| Compound | Symmetry | System | Theory | Remark | Result | expt. |
|---|---|---|---|---|---|---|
| chalcopyrite MgSnAs2 | I-42d | - | r2SCAN+rVV10 | - | crystal density 4.44 g/cm³; formation energy ΔEcp relative to the most competing phases -24 meV/atom; cohesion energy 3.25 eV atom⁻¹ | - |
| HfVO4 | P2/c | - | r2SCAN+U | without LO-TO splitting | highest optical phonon frequency at Γ 792 1/cm | - |
| ordered CuGaTe1.5Se0.5 | C2 | - | HSE06 | - | theoretical smallest direct band-gap energy Eg,dir 1.30 eV; theoretical E_gap with SO coupling 1.11 eV; crystal density 5.77 g/cm³; formation energy ΔEcp relative to the most competing phases 12 meV/atom | - |
| Y3HfAs4 | Cmmm | (201) surface | r2SCAN | - | workfunction 3.51 eV | - |
| Sc2Ni2In | P4/mbm | - | r2SCAN | - | enthalpy of formation -0.53 eV atom⁻¹ | - |
| CsSmGeSe4 | P2_12_12_1 | - | HSE06 | 4f levels left out | theoretical smallest direct band-gap energy Eg,dir 2.63 eV | band gap 2.2 eV (orthorhombic) |
| MgZrO3 | R3c | - | fully quasi-harmonic phonons in HSE06 (with r2SCAN's k-mesh correction) | - | directionally averaged coefficient of linear thermal expansion at room temperature from HSE06 within the full quasiharmonic approximation 8.2 ×10⁻⁶ K⁻¹ | - |
| Hg3ZnTe4 | I-42m | - | HSE06 | - | theoretical bandgap energy 0.48 eV | - |
| AlSiCN | Pmn2_1 | temperature: 300 | r2SCAN | - | κL,c(300 K) from DFT (r2SCAN) + phonon BTE 234.38 W m-1 K-1 | - |
| Y2SnSe | I4_1/amd | - | Boltzmann equation in r2SCAN+rVV10 | without scattering by electrons; metallic, and in good metals electrons carry most of the heat; the lattice part leaves out scattering by electrons, so may be too high | highest-to-lowest directional ratio of lattice thermal conductivity κl at room temperature obtained by solving the BTE with r2SCAN force constants 1.57; lattice thermal conductivity along the least conductive direction at room temperature (BTE, r2SCAN) 9.94 W m-1 K-1; mean phonon thermal conductivity κph at room temperature calculated using r2SCAN with van der Waals corrections 13.69 W m-1 K-1 | - |
| ThMo2Si2C | P4/mmm | - | r2SCAN | - | enthalpy of formation -0.55 eV atom⁻¹ | - |
| GdCuO2 | R-3m | - | r2SCAN+U | - | shear modulus 32 GPa; E 89 GPa | - |
| T2-MgAl2C2 | - | - | r2SCAN+rVV10 | - | bulk modulus 145 GPa | - |
| B1 RbF | - | - | r2SCAN0 | - | theoretical bandgap energy 8.83 eV | band gap 10.3 eV (NaCl structure) |
| OsGa3(001) surface | P4_2/mnm | - | r2SCAN | may be polar | E_surf 1.64 J m-2 | - |
| Sr3Zn2Ga3 | Cmcm | - | r2SCAN | - | atomic volume 25.4 Å³ per atom | - |
| NbNiGe2 | P4/nmm | - | r2SCAN | - | theoretical bandgap energy 0.00 eV | - |
| ordered InSe0.75S0.25 | Cm | temperature: 900, bands: hse06, carriers: electrons, doping: 19 | strained cells' levels (r2SCAN, without spin-orbit coupling) | - | deformation potential constant E1 for electrons 3.7 eV | - |
| LiVAs | P4/nmm | - | r2SCAN | - | crystal density 4.57 g/cm³; formation energy ΔEcp relative to the most competing phases 19 meV/atom; cohesion energy 3.73 eV atom⁻¹; DOS at the Fermi level 0.03 per eV per atom | - |
| Mg2Zn3Sn2 | R3m | - | r2SCAN+rVV10 | - | enthalpy of formation 0.05 eV atom⁻¹ | - |
| RbAu3Sn4(001) surface | P4/mmm | - | r2SCAN | - | E_surf 0.43 J m-2 | - |
| CaMnO2Cl | C2/m | - | HSE06 | - | theoretical smallest direct band-gap energy Eg,dir 3.03 eV | - |
| Ti10Ga3As3 | P-62m | - | phonons alone in PBEsol, at 300 K | - | electron mean free path λ (300 K) 4.0 nm | - |
| ZrVO4 | P2/c | temperature: 600, mass of: Zr, mass: 31.0 | Boltzmann equation in r2SCAN+U, with Zr's mass set to 31 | - | mean relative phonon linewidth at 600 K (BTE, r2SCAN+U, one element's mass changed) 3.63 %; κC/(κP + κC) at T = 600 K (phonon BTE, r2SCAN+U, mass substitution on one element) 19.42 %; proportion of heat-carrying phonon scattering caused by 4-phonon interactions at 600 K (Peierls-Boltzmann equation, r2SCAN with a Hubbard U correction, one element assigned a different mass) 8.0 %; mean free path above which phonons carry half of the heat at 600 K (Boltzmann transport equation, r²SCAN+U, altered mass for one element) 6.9 nm | - |
| ordered SrSe0.25S0.75 | C2/m | - | HSE06 | - | theoretical smallest direct band-gap energy Eg,dir 3.67 eV | - |
| MoNiB2 | Pnma | - | r2SCAN | - | enthalpy of formation -0.42 eV atom⁻¹ | - |
| KNa2ErI6 | C2 | - | r2SCAN+rVV10 | - | atomic volume 39.3 Å³ per atom | - |
| PrPt8P2(001) surface | C2/m | - | r2SCAN | - | E_surf 1.17 J m-2 | - |
| CoMnV4O12 | C2/m | - | r2SCAN+U | - | enthalpy of formation -2.23 eV atom⁻¹ | - |
| As2Te3 | P21/c | - | r2SCAN+rVV10 | - | enthalpy of formation 0.02 eV atom⁻¹ | As2Te3 (C2/m): formation enthalpy -37.656 kJ/mol (298.15 K) |
| Ag2CdSiTe3S(001) surface | Cm | - | r2SCAN | - | E_surf 0.24 J m-2 | - |
| Mg3MnTe4 | P-4m2 | - | r2SCAN, for one domain at 0 K | - | magnitude of the longitudinal piezoelectric coefficient d33 along c 0.0 pC/N | - |